Simulation summary

- Rb2HfO2F2 (I4/mmm, tetragonal): r2SCAN meta-GGA heat of formation -3.23 eV atom⁻¹
- V2O5 (C2): r2SCAN meta-GGA E_ST (electron) 0.14 eV, depth of the electron polaron state below the conduction band minimum 0.65 eV
- HfTi4C4As (P-6m2, hexagonal): r2SCAN meta-GGA bulk modulus 215 GPa
- Zn4Sb2Te3 (P222_1, orthorhombic), (101) slab: r2SCAN+rVV10 (remark: may be polar) surface energy per unit area 0.49 J/m2
- Ru2PtGa4 (I4/mmm, tetragonal), (107) slab: r2SCAN meta-GGA surface energy per unit area 1.41 J/m2
- AgAl(AsO4)F (C2/c, monoclinic): r2SCAN+rVV10 theoretical density 5.35 g/cm³, decomposition energy (negative if stable) -6 meV/atom, cohesive energy 4.82 eV atom⁻¹
- spinel CoCr2O4 (Fd-3m): r2SCAN+U largest atomic magnetic moment 2.48 μ_B, magnetization 0.48 T, min(E_non-FM) − E_FM -50 meV per magnetic atom [lab value: saturation moment per atom = 0.0257 μB (spinel, 0 K)]
- copper silver selenide (AgCuSe) (Cmcm, orthorhombic): r2SCAN meta-GGA magnetization M 0.00 μB per atom
- PrPtSb (P6_3mc, hexagonal): r2SCAN meta-GGA (remark: 4f levels left out) computed bandgap 0.00 eV
- K5Ti3ON5 (C2): r2SCAN meta-GGA theoretical density 2.63 g/cm³, cohesive energy 4.39 eV atom⁻¹
- RhTi4Te10 (C2/m, monoclinic): r2SCAN+rVV10 atomic volume 27.2 Å³ per atom
- WSiO5 (P4/n, tetragonal): r2SCAN+U bulk modulus 52 GPa
- Mg2ZnBeTe4 (Pc, monoclinic): r2SCAN+rVV10, without spin-orbit coupling, at 300 K DOS effective mass of electrons m_de 0.93 m_0, hole density-of-states effective mass 1.67 m_0
- Rb5Ti4O6F9 (C2/c, monoclinic): HSE06 hybrid DFT atomic volume 14.9 Å³ per atom
- Pm31AsN30 (R-3, rhombohedral): r2SCAN meta-GGA theoretical density 7.92 g/cm³, decomposition energy (negative if stable) 37 meV/atom
- Ti3Ge2C2 (R-3m, rhombohedral): r2SCAN meta-GGA magnetization M 0.00 μB per atom
- RbBiS2 (R-3m, rhombohedral): HSE06+D3 atomic volume 27.2 Å³ per atom
- Ti3V5O16 (Cm, monoclinic): r2SCAN+U largest atomic magnetic moment 0.85 μ_B, magnetization 0.22 T, min(E_non-FM) − E_FM 3 meV per magnetic atom
- ScGa3O6 (Pna2_1, orthorhombic), (010) slab: r2SCAN meta-GGA surface energy per unit area 1.61 J/m2
- SrGe4O9 (P321, trigonal): HSE06, of the electrons alone, at long wavelengths refractive index anisotropy (Δn) 0.001, refraction index 1.753
- LiCuZnTe2 (Cm, monoclinic), H_i defect: r2SCAN, against HSE06's band edges E_C − E_D 1.17 eV, acceptor level above the VBM 0.42 eV, min(E_T − E_V, E_C − E_T) for the deepest defect level 0.42 eV, formation energy of H_i⁺ at the VBM relative to H2 gas 1.33 eV
- Ba4Ca8H21F3 (P-62m, hexagonal): HSE06 hybrid DFT computed bandgap 3.90 eV
- FrSbS3 (P2_1, monoclinic): r2SCAN+rVV10 shear modulus of elasticity 9 GPa, Young's modulus 23 GPa
- needle-like strontium hafnium selenide (Pnma, orthorhombic): r2SCAN+rVV10 theoretical density 6.41 g/cm³, decomposition energy (negative if stable) 25 meV/atom, cohesive energy 5.21 eV atom⁻¹
- antifluorite lithium telluride (Fm-3m, cubic): optB86b-vdW theoretical density 3.43 g/cm³, decomposition energy (negative if stable) -212 meV/atom [lab value: density = 3.39 g/cm³ (fluorite, X-ray)]
- RuSi2 (Cmce, orthorhombic): r2SCAN meta-GGA theoretical density 6.25 g/cm³, decomposition energy (negative if stable) -46 meV/atom, cohesive energy 5.77 eV atom⁻¹
- KYMgSeS2 (R3m, rhombohedral): r2SCAN meta-GGA heat of formation -1.94 eV atom⁻¹
- B6Sb (R-3m, rhombohedral): r2SCAN meta-GGA mean surface energy of the equilibrium morphology 1.64 J/m2, area fraction of the dominant facet family in the Wulff shape 49 %, particle flatness (Wulff model) 1.07, elongation of the equilibrium morphology 1, sphericity of the equilibrium crystal shape 0.93, E_form (5 nm NP) 0.137 eV atom⁻¹
- Ta4Si2Te5S3 (P1, triclinic): HSE06 hybrid DFT computed bandgap 0.26 eV
- Ni2Pd3Pt5 (P4/mmm, tetragonal): r2SCAN meta-GGA atomic volume 14.3 Å³ per atom
- Al5GeP4 (R3m, rhombohedral): DFT (PBEsol) heat of formation -0.40 eV atom⁻¹
- Cr2RhO6 (P4_2/mnm, tetragonal), (110) slab: r2SCAN meta-GGA surface energy per unit area 1.24 J/m2